| Compound | Symmetry | Method | Formation energy [eV per atom] |
|---|---|---|---|
| orthorhombic BiInS3 | #62 | DFT-r2SCAN | -0.60 |
| trigonal KAuBiBr | #164 | DFT-r2SCAN | -0.69 |